HSE06 hybrid DFT run on interstitial O in a heterostructure of monoclinic HfO2(010) between W(110) electrodes, 1.7 Å from the electrode's outer plane at interface 1, 9.4×10¹³ per cm² (remark: one site in one model) finished: number of Bader electrons that the electrode gains from the defect = -0.98, Bader charge of the O atom = -1.35 e
r2SCAN meta-GGA run on Cl_O substitution in the Mo(110)/amorphous Al2O3/Mo(110) sandwich containing 6.2 extra O per nm², 1.5 Å from the electrode's outer plane at interface 1, at a site bonded to 1 Al + 3 Mo, 8.9×10¹³ per cm² (remark: one site in one model) finished: number of Bader electrons that the electrode gains from the defect = 0.46, length of the Cl atom's shortest bond, to Mo = 2.38 Å, Bader charge of the Cl atom = -0.72 e
HSE06 hybrid DFT run on O vacancy in a stack of monoclinic HfO2(010) sandwiched between TiN(001) electrodes, 4.4 Å from the electrode's outer plane at interface 2, in the monoclinic HfO2, at a site bonded to 4 Hf, 9.4×10¹³ per cm² (remark: one site in one model) finished: number of Bader electrons that the electrode gains from the defect = 0.01, shortest distance across the vacancy, Hf-Hf = 3.08 Å
r2SCAN meta-GGA run on an O vacancy in a stack of monoclinic HfO2(001) between TaN(001) electrodes, 2.0 Å from the electrode's outer plane at interface 1, at a site bonded to 2 Hf + 1 Ta, 7.5×10¹³ per cm² (remark: one site in one model; the defect moves or rebonds away from this site) finished: number of Bader electrons that the electrode gains from the defect = 1.25, shortest distance across the vacancy, Hf-Hf = 3.18 Å